Calculated properties

We ran GGA-PBEsol on CsKBa2Sb2 (P-3m1) (1/1 SL) and found that its formation enthalpy is -0.81 eV atom⁻¹.
When La2Ni2SnSiN2 (P21/m) (2 + 2 superlattice) is calculated with r2SCAN-L, the calculated band gap is 0.00 eV.
We ran GGA-PBEsol on Mo2NiPt (P2/m) (4/4 SL) and found that its average volume per atom is 13.9 Å³ per atom.
When Hg2Ge2SeS (Pmm2) (1/1 SL) is calculated with GGA-PBEsol (remark: doubtful: the cells may differ in a second way, such as a distortion that only some of them made, so their differences needn't come from the stated change), the mean separation ⟨d⟩ between selenium and its 4 closest neighbors is 2.635 Å.
When ordered GaSe0.5S0.5 (P6_3mc) is calculated with r2SCAN+D3(BJ), the average volume per atom is 23.0 Å³ per atom.
We ran r²SCAN on LaYScGaC (Pmmm) (1/1 SL) and found that its average volume per atom is 23.1 Å³ per atom.
When BaSrCa2Ag2 (C2/m) (2/2 SL) is calculated with LDA, the electronic DOS in a window of about ±0.4 eV centered on the Fermi energy is 0.860 states/eV per atom.
When Pt2CoNi2Al3 (R3m) is calculated with HSE (remark: doubtful: it includes the strain energy of another functional's geometry), the formation enthalpy is -0.79 eV atom⁻¹.